When Y2SeSTe (Imm2) is calculated with LDA, the Y2Se2Te–Y2S2Te mixing energy (Immm endmembers as reference) is 11.03 meV/atom, the G_VRH is 25.34 GPa, the VRH-averaged elastic modulus E is 64.70 GPa, the VRH Poisson's ratio is 0.277, the aggregate compressional wave velocity VP is 4.138 km/s and the isotropic aggregate VS is 2.299 km/s.